Simulation summary

Calculations on Mg8Sn3Ge (Pm-3m) with WC (remark: doubtful: it includes the strain energy of another functional's geometry) yield an energy of mixing from Mg2Ge and Mg2Sn in the Fm-3m structure of 10.85 meV/atom.